Computed values

Q: What does PET-MAD-S 1.6 (machine-learned potential) give for Sc3GaC [Pm-3m] (on the lattice of Sc3SnC)?
A: The longitudinal speed of sound in a polycrystal is 7.065 km/s, the transverse speed of sound in a polycrystal is 4.580 km/s and the elastic Debye temperature is 565.7 K.

Task: estimate the SevenNet-0 (machine-learned potential) result for FeSi-type RuSi [P213] (+3.6% biaxial strain in the (001) plane).
Answer: energy relative to the unstrained cell 15.66 meV/atom and mean in-plane stress, positive in tension 5.240 GPa

Task: estimate the B3LYP result for Cs2S [P63/mmc, #194] (in the Cs2Se lattice).
Answer: calculated band gap 3.4 eV

Task: estimate the GGA-PBEsol result for ordered Ga0.5Al1.5O3 [Cm, #8].
Answer: mean electron mass 0.35 electron masses

Task: estimate the PET-OMat-S (machine-learned potential) result for NiV3Si4 [R3, #146].
Answer: shear modulus (Hill average) 78.82 GPa, Young's modulus (Hill average) 204.5 GPa, elastic constant C11 280.4 GPa, elastic constant C12 116.0 GPa, elastic constant C13 115.5 GPa and elastic constant C33 257.4 GPa

Q: What does r²SCAN give for Ti3Mo3Al2C4 [P3m1] (at 5 GPa)?
A: The calculated band gap is 0.0 eV.

Task: estimate the r²SCAN result for SnSi5 [P3m1, #156] (remark: doubtful: the gap is so narrow that the bands may be inverted).
Answer: mean electron mass 0.29 electron masses

Q: What does PET-OMat-S (machine-learned potential) give for WSiC2 [P3m1, #156]?
A: The elastic constant C44 is 41.29 GPa, the Poisson's ratio (Hill average) is 0.349, the longitudinal speed of sound in a polycrystal is 6.152 km/s, the transverse speed of sound in a polycrystal is 2.966 km/s and the elastic Debye temperature is 437.4 K.

Q: What does GGA-PBE give for ordered ZnMnSe0.5Te1.5 [P3m1, #156] (in the Cd2Mn2SeTe3 lattice)?
A: The net moment is 1.2 μB per atom.

Q: What does HSE06@PBE give for ordered RbCl0.5Br0.5 [P4/mmm, #123] (biaxial ε_∥ = +1.5%, (001) plane)?
A: The calculated smallest direct gap is 5.243 eV.

Task: estimate the LDA result for ordered Cd0.5Hg0.5Te [P3m1, #156].
Answer: lowest optical phonon at the zone centre (negative if imaginary) 22.33 cm⁻¹

Q: What does GGA-PBE give for fluorite CdF2 [Fm-3m] (+2.4% biaxial strain in the (111) plane)?
A: The static permittivity is 10.
Measurements on unstrained CdF2 (fluorite, Fm-3m) find a static permittivity of 8.33 (298 K).